First-principles data

compound & symmetry & system & theory & longest distance from Al to its first shell of neighbours [Å] & mean transverse strain [%] \\
\hline
Ga2Al3P5 & Cm & -0.75% uniaxial strain along [100] & r2SCAN & 2.367 & 0.156 \\